Computed values

orthorhombic AgVO₃ (silver vanadium oxide) in No. 65 was studied in GGA-PBE, where its density equals 1.19 g/cm³, its energy above competing phases equals 43 meV/atom and its cohesive energy equals 5.11 eV/atom. In the lab, AgVO3 (orthorhombic) shows a density of 5200 kg/m³.